Computed values

At the r²SCAN+rVV10 level, SnTh$_{2}$Se$_{5}$ (Amm2) shows a density of 7.62 g/cc, an energy above the lowest-energy combination of other phases of 155 meV/atom, an energy of cohesion of 5.20 eV/atom and a total density of states (TDOS) at E$_{F}$ of 0.03 per eV per atom.

At the r2SCAN level, Be$_{2}$NaK$_{3}$F$_{8}$ (P$\bar{3}$m1) shows a density of 2.68 g/cc, an energy above the lowest-energy combination of other phases of -3 meV/atom and an energy of cohesion of 4.61 eV/atom.

At the HSE06 level, double perovskite caesium silver antimony chloride shows a magnetization M of 0.00 μ_B/atom.

According to r2SCAN, TaHf$_{3}$C$_{4}$ (R$\bar{3}$m) has a G-modulus of 212.2 GPa and an E of 504 GPa.

At the r2SCAN level, NiCrO(PO4) (Pnma) shows a cell volume per atom of 10.5 A^3/atom.

According to r2SCAN, WMn2Co4Ge (P4/mmm) has a ΔH$_{f}$ of -0.14 eV/atom.

At the r2SCAN level, Rh$_{2}$CaB$_{2}$ (Fddd) shows a density of 6.19 g/cc, an energy above the lowest-energy combination of other phases of -39 meV/atom and a total density of states (TDOS) at E$_{F}$ of 0.16 per eV per atom.

According to r2SCAN, FeMn (P4/mmm) has a calculated energy gap of 0.00 eV.